First-principles data

Q: What does DFT (PBEsol) give for Mg-site Ag in orthorhombic MgCd3O4 (magnesium cadmium oxide) [No. 38] (substituted fraction x = 1/4)?
A: The net spin moment of the cell is 1 μB and the largest spin moment on one atom is 0.274 μB.

Q: What does DFT (PBEsol) give for Mo-site Fe (next to 3 S and 3 Te) in trigonal Mo2STe3 [No. 156] (12.5% Fe doping) (remark: doubtful: the moment doesn't fit the electron count, so bands are partly filled on this k-mesh)?
A: The net spin moment of the cell is 2.125 μB and the largest spin moment on one atom is 2.037 μB.

Task: estimate the DFT (PBE) result for a neutral vacancy on the Al sublattice in trigonal ScInAlN3 (scandium indium aluminum nitride) [No. 156] (24-atom supercell) (remark: doubtful: the moment doesn't fit the electron count, so bands are partly filled on this k-mesh).
Answer: net spin moment of the cell 1.536 μB and largest spin moment on one atom 0.168 μB

Task: estimate the DFT (PBE) result for Cd-site Ga in trigonal CdHgZnTe3 (cadmium mercury zinc telluride) [No. 156] (substituted fraction x = 1/4) (remark: doubtful: the moment doesn't fit the electron count, so bands are partly filled on this k-mesh).
Answer: net spin moment of the cell 0.636 μB and largest spin moment on one atom 0.101 μB

Q: What does DFT (PBE) give for a neutral vacancy on the S sublattice (next to 1 Al and 3 Cr) in cubic CuAlCr4S8 (copper aluminum chromium sulfide) [No. 216] (28-atom supercell)?
A: The net spin moment of the cell is 24 μB and the largest spin moment on one atom is 2.811 μB.

Task: estimate the DFT (PBE) result for a neutral vacancy on the In sublattice in orthorhombic In2GaAlSb4 (indium gallium aluminum antimonide) [No. 25] (32-atom supercell) (remark: doubtful: the moment doesn't fit the electron count, so bands are partly filled on this k-mesh).
Answer: net spin moment of the cell 0.533 μB and largest spin moment on one atom 0.038 μB

Q: What does PBE+D3(BJ) give for Se-site I (site 1 of 3) in trigonal Bi2TeSe [No. 156] (substituted fraction x = 1/9) (remark: doubtful)?
A: The net spin moment of the cell is 0.035 μB and the largest spin moment on one atom is 0.002 μB.

Task: estimate the DFT (LDA) result for P-site Si in hexagonal boron phosphide [No. 194] (substituted fraction x = 1/18) (remark: doubtful).
Answer: net spin moment of the cell 0.486 μB and largest spin moment on one atom 0.154 μB